* monoclinic In$_6$P$_3$SbAs$_2$ [Cm]: GGA-PBEsol elastic Debye temperature 248.6 K
* monoclinic Ti-Ni compound Ti$_2$Ni$_3$ [C2/m]: GGA-PBEsol elastic Debye temperature 401.9 K
* hexagonal Ba-Zn-Ga compound BaZnGa [P-6m2]: GGA-PBEsol elastic Debye temperature 179.6 K
* trigonal MgZn$_5$O$_6$ (magnesium zinc oxide) [P-3m1]: GGA-PBEsol elastic Debye temperature 532.1 K
* rhombohedral In$_6$GaSb$_7$ (indium gallium antimonide) [R3m]: GGA-PBEsol elastic Debye temperature 199.7 K
* orthorhombic Ca$_2$SnTe$_3$ (calcium tin telluride) [Immm]: GGA-PBEsol elastic Debye temperature 227.8 K
* monoclinic HfZrO$_4$ (hafnium zirconium oxide) [P2$_1$/m]: GGA-PBEsol elastic Debye temperature 463.5 K
* orthorhombic Li$_4$CuNI$_2$ [Immm]: GGA-PBEsol elastic Debye temperature 255.6 K
* orthorhombic HfSi$_2$C$_3$ [Pmm2]: GGA-PBEsol elastic Debye temperature 483.8 K
* monoclinic AlNbO$_4$ (aluminum niobium oxide) [P2/c]: r²SCAN elastic Debye temperature 672.5 K
* orthorhombic TiNbGe$_4$ (titanium niobium germanide) [F222]: HSE elastic Debye temperature 491.6 K
* Sc3In2AlN6 [P-3m1]: GGA-PBEsol elastic Debye temperature 661.0 K
* tetragonal Sc-Cu-Ga compound ScCu$_2$Ga [P4/mmm]: HSE elastic Debye temperature 256.5 K
* tetragonal Ag$_2$Cu$_2$TiTe$_4$ (silver copper titanium telluride) [I-42m]: GGA-PBEsol elastic Debye temperature 200.7 K
* Sr2GaBiO6 [C2/m]: GGA-PBEsol elastic Debye temperature 369.8 K
* orthorhombic CdZn$_3$SeS$_3$ [Amm2]: Stillinger-Weber (force field) elastic Debye temperature 335.0 K
* tetragonal Mo-Ru-Ag compound MoRuAg [I4mm]: HSE elastic Debye temperature 363.6 K
* MgHgZn2Se4 [P3m1]: GGA-PBEsol elastic Debye temperature 211.7 K
* rhombohedral Pb$_7$S$_2$SeTe$_4$ [R3m]: GGA-PBEsol elastic Debye temperature 197.3 K
* orthorhombic La$_3$Y$_3$Al$_2$C$_2$ (lanthanum yttrium aluminum carbide) [Fmmm]: GGA-PBEsol elastic Debye temperature 341.9 K
* CdIn2SnO6 [R3]: GGA-PBEsol elastic Debye temperature 395.3 K
* rhombohedral Na$_2$ScO$_6$Cl [R-3]: GGA-PBEsol elastic Debye temperature 711.3 K
* ZrTiPt2Si2 [P-4m2]: GGA-PBEsol elastic Debye temperature 354.8 K
* orthorhombic Sc-Fe-Ru-In compound Sc$_4$FeRu$_3$In$_4$ [Imm2]: r²SCAN elastic Debye temperature 368.9 K
* rhombohedral KN$_3$ (potassium nitride) [R-3m]: GGA-PBEsol elastic Debye temperature 208.2 K
* orthorhombic Ti$_3$GaC (titanium gallium carbide) [Cmcm]: GGA-PBEsol elastic Debye temperature 622.1 K
* trigonal Ba$_2$ZnH$_6$ (barium zinc hydride) [P-3m1]: GGA-PBEsol elastic Debye temperature 370.3 K
* CsCaInBr2Cl4 [C2]: GGA-PBEsol elastic Debye temperature 123.1 K
* tetragonal AgGa$_2$Ge (silver gallium germanide) [P4/mmm]: r²SCAN (remark: doubtful: it relaxed to a cell whose proportions differ from the given one's by over 8%) elastic Debye temperature 101.1 K
* trigonal SrCa$_2$O$_3$ (strontium calcium oxide) [P-3m1]: SOGGA11 elastic Debye temperature 506.2 K
* MgRuPd2 [P4/mmm]: GGA-PBEsol elastic Debye temperature 332.6 K
* Au2In [I4/mmm]: GGA-PBEsol elastic Debye temperature 141.4 K